ScSbTi4O11 (Cm) / HSE06 / average distance d_avg from Sc to the 6 nearest atoms 2.228 Å / average distance d_avg from Sb to the 6 nearest atoms 2.364 Å
La4Sc2O9 (Cm) / HSE06 / average distance d_avg from Sc to the 6 nearest atoms 2.344 Å / average distance d_avg from La to the 6 nearest atoms 2.480 Å
B-type scandium oxide (C2/m) / HSE06 / average distance d_avg from Sc to the 6 nearest atoms 2.148 Å
ScCl2Br (C2/m) / HSE06+D3 / average distance d_avg from Sc to the 6 nearest atoms 2.543 Å
LuScS2O6ClF (Pm) / r2SCAN / average distance d_avg from Sc to the 6 nearest atoms 2.235 Å / average distance d_avg from Lu to the 6 nearest atoms 2.224 Å
Lu2ScS4 (Cm) / r2SCAN / average distance d_avg from Sc to the 6 nearest atoms 2.620 Å / average distance d_avg from Lu to the 6 nearest atoms 2.665 Å
LuScTa2O8 (P2) / r2SCAN / average distance d_avg from Sc to the 6 nearest atoms 2.143 Å / average distance d_avg from Lu to the 6 nearest atoms 2.217 Å